LiZn₁₂ (101) (I4/mmm, tetragonal) was studied in RPBE (remark: on the LiZn4 side of (101), O next to Li and Zn, H to Zn), where its RPBE energy barrier for dissociative chemisorption of H₂O(g) equals 0.27 eV, its activation barrier E_a for H₂O(ads) dissociation calculated with the RPBE functional equals 0.81 eV, its DFT-RPBE transition state energy for dissociative chemisorption of H₂O equals 0.267 eV and its final-state energy E_FS for H₂O dissociation (adjacent fragments, RPBE) equals -0.74 eV.